| crystal | case | functional | remark | net spin on the atom (in its Voronoi cell) [electrons] |
|---|---|---|---|---|
| baddeleyite-type hafnium oxide | C_O-Sc_Hf complex, charge +1, spin 1, on the O site with 3 Hf at a mean 2.08 Å, about C1 symmetry, nucleus: O with 4 Hf at 2.11 to 2.26 Å, 2.56 Å from the atom with the most spin | r²SCAN on HSE06 geometries | the ground state is unsure | 0.032 |